Computed values

## Ta₂V₄W₃ (space group No. 164)
r2SCAN results
calculated density: 13.64 g/cm^3
mean nearest-neighbor separation: 2.674 Å
cell parameter a: 4.404 Å
cell parameter along the c axis: 8.099 Å
average nearest-neighbor distance at the 8-coordinate V site: 2.692 Å

## AsIn₅N₂P₂ (space group No. 160)
r2SCAN results
calculated density: 5.600 g/cm^3
mean nearest-neighbor separation: 2.340 Å
cell parameter a: 3.933 Å
cell parameter along the c axis: 49.07 Å
average distance from the In site to the atoms in its nearest-neighbour shell: 2.391 Å

## S₃SeTe₂Zn₆ (space group No. 5)
r2SCAN results
calculated density: 4.970 g/cm^3
mean nearest-neighbor separation: 2.417 Å
cell parameter a: 12.68 Å
lattice constant b: 5.683 Å
cell parameter along the c axis: 8.033 Å
conventional unit-cell parameter β: 108.2 deg

## Cl₃Cr (space group No. 167)
r2SCAN results
calculated density: 3.196 g/cm^3
mean nearest-neighbor separation: 2.362 Å
cell parameter a: 5.949 Å
cell parameter along the c axis: 16.11 Å
average nearest-neighbor distance at the 6-coordinate Cr site: 2.362 Å
measured: Cl3Cr (hexagonal): density 2.87 g/cm³ (298 K)

## BeAlSiP3 (space group Cc)
r2SCAN results
calculated density: 2.422 g/cm^3
mean nearest-neighbor separation: 2.219 Å
cell parameter a: 11.08 Å
lattice constant b: 6.392 Å
cell parameter along the c axis: 7.100 Å
conventional unit-cell parameter β: 121.1 deg

## AuInNi₂Sn₂ (space group No. 115)
r2SCAN results
calculated density: 9.811 g/cm^3
mean nearest-neighbor separation: 2.633 Å
cell parameter a: 4.302 Å
cell parameter along the c axis: 6.096 Å
average nearest-neighbor distance at the 8-coordinate Ni site: 2.636 Å

## CuInSb (space group No. 216)
r2SCAN results
calculated density: 7.501 g/cm^3
mean nearest-neighbor separation: 2.784 Å
cell parameter a: 6.429 Å
average nearest-neighbor distance at the 4-coordinate In site: 2.784 Å

## Si (space group Ia-3), -1.5% uniaxial strain along [001]
r2SCAN results
calculated density: 2.570 g/cm^3
mean nearest-neighbor separation: 2.313 Å
shortest Si nearest-neighbour distance: 2.313 Å
first-shell Si bond distance (max.): 2.392 Å
average Poisson strain: 0.257 %
measured: Si (Si-III (gamma), cubic, Ia-3): density 2.559 g/cm³ (metastable, after pressure release)